* bare (100) face of TiN, reaction Mo(CO)6 → Mo(CO)5* + CO* at a full inhibitor layer of butanoic acid (bound by nPrCOOH → C4H7O2* + ½ H2; 5.6 per nm²), A = 1.78 nm², P = 10 Pa: transition-state theory on r2SCAN+rVV10 (remark: not checked against measurements; from a constrained structure, not a true saddle; its electronic state is in doubt; the final products' energy is unknown; with estimated vibrations) base-10 logarithm of the per-site net rate in s⁻¹ at 150 °C, assuming no competing reactions -51.2, base-10 logarithm of the per-site net rate in s⁻¹ at 250 °C, assuming no competing reactions -41.8, base-10 logarithm of the per-site net rate in s⁻¹ at 350 °C, assuming no competing reactions -35.3
* bare tungsten(110), reaction [C7H17NO2Si]H* + Hf(NMe2)4 → [C7H17NO2Si]Hf(NMe2)3* + HNMe2 (Hf(NMe2)4 = tetrakis(dimethylamido)hafnium) at a full inhibitor layer of (3-aminopropyl)triethoxysilane (bound by APTES → SiC7H18NO2* + C2H5O*; 1.3 per nm²), A = 1.48 nm², P = 10 Pa: transition-state theory on r2SCAN+rVV10 (remark: not checked against measurements; the reference layer relaxed to a lower form; with estimated vibrations) base-10 logarithm of the per-site net rate in s⁻¹ at 150 °C, assuming no competing reactions -7.2, base-10 logarithm of the per-site net rate in s⁻¹ at 250 °C, assuming no competing reactions -7.1, base-10 logarithm of the per-site net rate in s⁻¹ at 350 °C, assuming no competing reactions -7.1
* dehydrated surface of amorphous SiO2 bearing strained, exposed Si centers and 1.4 free OH groups per square nanometer, reaction Ru(EtCp)2 → RuC14H17* + H* (Ru(EtCp)2 = bis(ethylcyclopentadienyl)ruthenium) at a full inhibitor layer of aniline (bound by aniline → C6H6N* + H*; 1.4 per nm²), less one molecule per cell,, A = 1.45 nm², P = 10 Pa: transition-state theory on ωB97M-V//r2SCAN+rVV10 (remark: not checked against measurements; an unconfirmed saddle; crowded by its periodic images; one patch of a glass that a learned potential made; the slab has a lower form; with estimated vibrations) base-10 logarithm of the per-site net rate in s⁻¹ at 150 °C, assuming no competing reactions -1.3, base-10 logarithm of the per-site net rate in s⁻¹ at 250 °C, assuming no competing reactions -1.7, base-10 logarithm of the per-site net rate in s⁻¹ at 350 °C, assuming no competing reactions -1.9
* bare Ru(0001), reaction Ru(tmm)(CO)3 → Ru(tmm)(CO)2* + CO* (Ru(tmm)(CO)3 = tricarbonyl(trimethylenemethane)ruthenium) at a full inhibitor layer of benzenethiol (bound by PhSH → C6H5S* + ½ H2; 1.9 per nm²), less one molecule per cell,, 1.57 nm² cell, gas at 10 Pa: transition-state theory on r2SCAN+rVV10 (remark: not checked against measurements; an unconfirmed saddle; the inhibitors move aside, over an unknown barrier; the product can fall back, so it assumes a further step that takes 1 s; with estimated vibrations) base-10 logarithm of the per-site net rate in s⁻¹ at 150 °C, assuming no competing reactions 1.4, base-10 logarithm of the per-site net rate in s⁻¹ at 250 °C, assuming no competing reactions 1.1, base-10 logarithm of the per-site net rate in s⁻¹ at 350 °C, assuming no competing reactions 1.0
* bare Cu(110), reaction C4H9S* → C4H8 + SH* at a full inhibitor layer of butanethiol (bound by BuSH → C4H9S* + ½ H2; 5.6 per nm²), 1.08 nm² cell: transition-state theory on rev-vdW-DF2//r2SCAN+rVV10 (remark: r2SCAN+rVV10 missed its lab check on layers' densities and losses; a surface atom is also pulled from its site; other bonds change too; with estimated vibrations) base-10 logarithm of the per-site net rate in s⁻¹ at 150 °C, assuming no competing reactions -4.4, base-10 logarithm of the per-site net rate in s⁻¹ at 250 °C, assuming no competing reactions -0.9, base-10 logarithm of the per-site net rate in s⁻¹ at 350 °C, assuming no competing reactions 1.4, base-10 logarithm of the per-site net rate in s⁻¹ at 450 °C, assuming no competing reactions 3.1
* amorphous Al2O3 with 7.2 OH per nm², reaction O-[C5H10F3Si]* + MoO2Cl2 → O-MoO2Cl* + [C5H10F3Si]Cl at a full inhibitor layer of (dimethylamino)dimethyl(3,3,3-trifluoropropyl)silane (bound by SiMe2(C2H4CF3)(NMe2) + H* → SiC5H10F3* + C2H7N; 1.8 per nm²), less one molecule per cell,, 1.11 nm² cell, gas at 10 Pa: transition-state theory on optB88-vdW//r2SCAN+rVV10 (remark: not checked against measurements; one patch of a glass that a learned potential made; the slab has a lower form; with estimated vibrations) base-10 logarithm of the per-site net rate in s⁻¹ at 250 °C, assuming no competing reactions -2.9, base-10 logarithm of the per-site net rate in s⁻¹ at 400 °C, assuming no competing reactions -1.5, base-10 logarithm of the per-site net rate in s⁻¹ at 550 °C, assuming no competing reactions -1.3
* amorphous MoO3 with 4.1 OH per nm² (a model of molybdenum's native oxide), reaction O-[C3H9Si]* + MoCl5 → O-MoCl4* + [C3H9Si]Cl at a full inhibitor layer of (dimethylamino)trimethylsilane (bound by SiMe3(NMe2) + H* → SiC3H9* + C2H7N; 2.7 per nm²), 1.46 nm² cell, gas at 10 Pa: transition-state theory on optB88-vdW//r2SCAN+rVV10 (remark: not checked against measurements; an unconfirmed saddle; one patch of a glass that a learned potential made; with estimated vibrations) base-10 logarithm of the per-site net rate in s⁻¹ at 250 °C, assuming no competing reactions -19.8, base-10 logarithm of the per-site net rate in s⁻¹ at 400 °C, assuming no competing reactions -15.5, base-10 logarithm of the per-site net rate in s⁻¹ at 550 °C, assuming no competing reactions -12.7
* a-HfO2 slab with 6.7 surface OH per nm², reaction HfCl4 → HfCl3* + Cl* at a full inhibitor layer of 1,3-dimethylimidazol-2-ylidene (bound by IMe + H* → C5H9N2*; 0.8 per nm²), A = 1.19 nm², P = 10 Pa: transition-state theory on optB88-vdW//r2SCAN+rVV10 (remark: not checked against measurements; from a constrained structure, not a true saddle; in the adsorbed product the ligand only bridges to the surface; no saddle was found; one patch of a glass that a learned potential made; the product can fall back, so it assumes a further step that takes 1 s; with estimated vibrations) base-10 logarithm of the per-site net rate in s⁻¹ at 150 °C, assuming no competing reactions -4.2, base-10 logarithm of the per-site net rate in s⁻¹ at 250 °C, assuming no competing reactions -3.2, base-10 logarithm of the per-site net rate in s⁻¹ at 350 °C, assuming no competing reactions -2.6
* bare rhodium(111), reaction [C6H6N]* + MoO2Cl2 → Cl* + [C6H6N]MoO2Cl at a full inhibitor layer of aniline (bound by aniline → C6H6N* + ½ H2; 3.0 per nm²), A = 0.99 nm², P = 10 Pa: transition-state theory on optB88-vdW//r2SCAN+rVV10 (remark: not checked against measurements; an unconfirmed saddle; its electronic state is in doubt; r2SCAN+rVV10's magnetism here may be an artefact; the separated products may be too high; with estimated vibrations) base-10 logarithm of the per-site net rate in s⁻¹ at 250 °C, assuming no competing reactions 0.3, base-10 logarithm of the per-site net rate in s⁻¹ at 400 °C, assuming no competing reactions 0.2, base-10 logarithm of the per-site net rate in s⁻¹ at 550 °C, assuming no competing reactions 0.2
* bare C54-TiSi2(001), reaction C3H9Si* → CH3* + C2H6Si* at a full inhibitor layer of (dimethylamino)trimethylsilane (bound by SiMe3(NMe2) → SiC3H9* + C2H6N*; 1.3 per nm²), 1.57 nm² cell: transition-state theory on rev-vdW-DF2//r2SCAN+rVV10 (remark: r2SCAN+rVV10 missed its lab check on layers' densities and losses; faster ways of decomposing weren't searched; the product can fall back, so it assumes a further step that takes 1 s; the products may lie far above their lowest places; the slab has a lower form; with estimated vibrations) base-10 logarithm of the per-site net rate in s⁻¹ at 150 °C, assuming no competing reactions -5.5, base-10 logarithm of the per-site net rate in s⁻¹ at 250 °C, assuming no competing reactions -4.4, base-10 logarithm of the per-site net rate in s⁻¹ at 350 °C, assuming no competing reactions -3.7, base-10 logarithm of the per-site net rate in s⁻¹ at 450 °C, assuming no competing reactions -3.2
* molybdenum (110) surface with an ordered (2×1) oxygen adlayer in three-fold hollows at half-monolayer coverage, reaction [C6H5N]H* + Hf(NMe2)4 → [C6H5N]Hf(NMe2)3* + HNMe2 (Hf(NMe2)4 = tetrakis(dimethylamido)hafnium) at a full inhibitor layer of aniline (bound by aniline → C6H6N* + ½ H2; 3.9 per nm²), less one molecule per cell,, A = 1.82 nm², P = 10 Pa: transition-state theory on rev-vdW-DF2//r2SCAN+rVV10 (remark: not checked against measurements; from a constrained structure, not a true saddle; with estimated vibrations) base-10 logarithm of the per-site net rate in s⁻¹ at 150 °C, assuming no competing reactions -21.1, base-10 logarithm of the per-site net rate in s⁻¹ at 250 °C, assuming no competing reactions -18.5, base-10 logarithm of the per-site net rate in s⁻¹ at 350 °C, assuming no competing reactions -16.7
* pristine cubic TaN(100), distorted, reaction [C4H9O3P]H* + MoCl5 → [C4H9O3P]MoCl4* + HCl at a full inhibitor layer of butylphosphonic acid (bound by BuPO3H2 → PC4H10O3* + ½ H2; 5.2 per nm²), A = 1.54 nm², P = 10 Pa: transition-state theory on optB88-vdW//r2SCAN+rVV10 (remark: not checked against measurements; each molecule is taken to wait as the bound ion; its electronic state is in doubt; the adsorbed precursor is ionized, so this holds only at about one per cell; the ideal slab's distortion is peculiar to this cell; with estimated vibrations) base-10 logarithm of the per-site net rate in s⁻¹ at 250 °C, assuming no competing reactions -17.8, base-10 logarithm of the per-site net rate in s⁻¹ at 400 °C, assuming no competing reactions -11.6, base-10 logarithm of the per-site net rate in s⁻¹ at 550 °C, assuming no competing reactions -9.0
* wurtzite-type CoO(0001) surface with a bridging OH coverage of 5.7 nm⁻² (model of the native oxide of Co), reaction O-[C3H9Si]* + Hf(NMe2)4 → O-Hf(NMe2)3* + [C3H9Si]NMe2 (Hf(NMe2)4 = tetrakis(dimethylamido)hafnium) at a full inhibitor layer of (dimethylamino)trimethylsilane (bound by SiMe3(NMe2) + H* → SiC3H9* + C2H7N; 2.8 per nm²), less one molecule per cell,, A = 1.40 nm², P = 10 Pa: transition-state theory on HSE06-D3(BJ)//r2SCAN+rVV10 (remark: not checked against measurements; with estimated vibrations) base-10 logarithm of the per-site net rate in s⁻¹ at 150 °C, assuming no competing reactions -11.5, base-10 logarithm of the per-site net rate in s⁻¹ at 250 °C, assuming no competing reactions -10.7, base-10 logarithm of the per-site net rate in s⁻¹ at 350 °C, assuming no competing reactions -10.1
* Cu2O(100) with 5.6 bridging OH per nm² (a model of copper's native oxide), carrying the product of O-H* + MoO2(acac)2 → O-MoO2(acac)* + Hacac, reaction MoO2(acac)* + H2 → MoHO(OH)(acac)*, 1.43 nm² cell, gas at 10 Pa: transition-state theory on optB88-vdW//r2SCAN+rVV10 (remark: not checked against measurements; the precursor's own reaction is doubtful; the product can fall back, so it assumes a further step that takes 1 s; with estimated vibrations) base-10 logarithm of the per-site net rate in s⁻¹ at 150 °C, assuming no competing reactions -16.0, base-10 logarithm of the per-site net rate in s⁻¹ at 250 °C, assuming no competing reactions -15.1, base-10 logarithm of the per-site net rate in s⁻¹ at 350 °C, assuming no competing reactions -14.5, base-10 logarithm of the per-site net rate in s⁻¹ at 450 °C, assuming no competing reactions -14.0
* bare cobalt(0001), reaction CoCp2 → C10H9Co* + H* (by C-H scission; CoCp2 = bis(cyclopentadienyl)cobalt) at a full inhibitor layer of butanethiol (bound by BuSH → C4H9S* + ½ H2; 6.1 per nm²), A = 1.47 nm², P = 10 Pa: transition-state theory on rev-vdW-DF2//r2SCAN+rVV10 (remark: not checked against measurements; a surface atom is drawn up, over an unknown barrier; from a constrained structure, not a true saddle; its electronic state is in doubt; the final products' energy is unknown; with estimated vibrations) base-10 logarithm of the per-site net rate in s⁻¹ at 150 °C, assuming no competing reactions -64.9, base-10 logarithm of the per-site net rate in s⁻¹ at 250 °C, assuming no competing reactions -52.7, base-10 logarithm of the per-site net rate in s⁻¹ at 350 °C, assuming no competing reactions -44.5
* AlN(0001), with NH2 on three in four of the top Al atoms and NH3 on the rest, carrying the product of Ru(chd)(CO)3 → Ru(chd)(CO)2* + CO, reaction Ru(chd)(CO)2* + H2 → RuH(CO)2(chd·H)*, A = 1.00 nm², P = 10 Pa: transition-state theory on HSE06-D3(BJ)//r2SCAN+rVV10 (remark: not checked against measurements; the polar slab has an unscreened field; the product can fall back, so it assumes a further step that takes 1 s; the surface rearranged as it relaxed) base-10 logarithm of the per-site net rate in s⁻¹ at 150 °C, assuming no competing reactions -4.1, base-10 logarithm of the per-site net rate in s⁻¹ at 250 °C, assuming no competing reactions -5.4, base-10 logarithm of the per-site net rate in s⁻¹ at 350 °C, assuming no competing reactions -6.3, base-10 logarithm of the per-site net rate in s⁻¹ at 450 °C, assuming no competing reactions -7.0
* amorphous Si3N4 with surface densities of 4.3 NH2 and 4.3 NH per nm², reaction N-H* + CCTBA → N-Co2(CO)6(C6H10·H)* (with further changes of bonds; CCTBA = dicobalt hexacarbonyl tert-butylacetylene), A = 1.16 nm², P = 10 Pa: transition-state theory on r2SCAN+rVV10 (remark: this method missed its lab check on sticking probabilities; a higher saddle may lie on the way; a lower path may exist; a lower, reacted state exists; its edge-sharing tetrahedra may be unusually reactive; one patch of a glass that a learned potential made; other bonds change too; the product can fall back, so it assumes a further step that takes 1 s; the slab has a lower form; with estimated vibrations) base-10 logarithm of the per-site net rate in s⁻¹ at 150 °C, assuming no competing reactions -17.0, base-10 logarithm of the per-site net rate in s⁻¹ at 250 °C, assuming no competing reactions -13.9, base-10 logarithm of the per-site net rate in s⁻¹ at 350 °C, assuming no competing reactions -12.3, base-10 logarithm of the per-site net rate in s⁻¹ at 450 °C, assuming no competing reactions -12.3
* bare platinum(111), reaction Hf(NMe2)4 → C8H23HfN4* + H* (by C-H scission; Hf(NMe2)4 = tetrakis(dimethylamido)hafnium) at a full inhibitor layer of pyridine (bound by pyridine → C5H4N* + ½ H2; 4.2 per nm²), less one molecule per cell,, A = 1.67 nm², P = 10 Pa: transition-state theory on optB88-vdW//r2SCAN+rVV10 (remark: not checked against measurements; assumes that the H is carried off; with estimated vibrations) base-10 logarithm of the per-site net rate in s⁻¹ at 150 °C, assuming no competing reactions -5.9, base-10 logarithm of the per-site net rate in s⁻¹ at 250 °C, assuming no competing reactions -6.0, base-10 logarithm of the per-site net rate in s⁻¹ at 350 °C, assuming no competing reactions -5.9
* hexagonal-phase La2O3(0001) hydroxylated to 10.0 OH groups/nm², reaction MoO2Cl2 → MoO2Cl* + Cl* at a full inhibitor layer of aniline (bound by aniline + OH* → C6H6N* + H2O; 3.3 per nm²), less one molecule per cell,, A = 1.20 nm², P = 10 Pa: transition-state theory on r2SCAN+rVV10 (remark: not checked against measurements; from a constrained structure, not a true saddle; the product can fall back, so it assumes a further step that takes 1 s; the slab has a lower form; the surface has many forms, and lower ones may exist; with estimated vibrations) base-10 logarithm of the per-site net rate in s⁻¹ at 250 °C, assuming no competing reactions -1.0, base-10 logarithm of the per-site net rate in s⁻¹ at 400 °C, assuming no competing reactions -3.4, base-10 logarithm of the per-site net rate in s⁻¹ at 550 °C, assuming no competing reactions -5.4
* hydroxylated monoclinic ZrO2(-111), with 4.5 bridging OH per nm², carrying the product of O-H* + Mo(NMe2)4 → O-Mo(NMe2)3* + HNMe2, reaction Mo(NMe2)3* + H2 → MoH(NMe2)2* + HNMe2 (with further changes of bonds), A = 1.33 nm², P = 10 Pa: transition-state theory on rev-vdW-DF2//r2SCAN+rVV10 (remark: not checked against measurements; a barrierless path may exist; a bond of the adsorbed molecule is much longer than in the gas; a structure isn't fully relaxed; includes a rearrangement of the surface; other bonds change too; the precursor's own reaction is doubtful) base-10 logarithm of the per-site net rate in s⁻¹ at 150 °C, assuming no competing reactions -8.2, base-10 logarithm of the per-site net rate in s⁻¹ at 250 °C, assuming no competing reactions -6.2, base-10 logarithm of the per-site net rate in s⁻¹ at 350 °C, assuming no competing reactions -4.8, base-10 logarithm of the per-site net rate in s⁻¹ at 450 °C, assuming no competing reactions -3.9